Simulation summary

Within transition-state theory on optB88-vdW//r2SCAN+rVV10, H2 adsorbed on TiN(111), with a full layer of O in the places of the next N, and H on one O in three, carrying the product of O-H* + MoCp2H2 → O-MoH(C5H5)2* + H2 (in-plane cell area 0.93 nm²) (remark: not checked against measurements; the precursor's own reaction is doubtful; the reference surface relaxed to a lower form) is found to have an Arrhenius activation energy for molecular desorption (250 °C) of 0.04 eV, a log10 of the first-order rate constant for molecular desorption in s⁻¹ at 150 °C of 12.7, a log10 of the first-order rate constant for molecular desorption in s⁻¹ at 250 °C of 12.8, a log10 of the first-order rate constant for molecular desorption in s⁻¹ at 350 °C of 12.9 and a log10 of the first-order rate constant for molecular desorption in s⁻¹ at 450 °C of 12.9.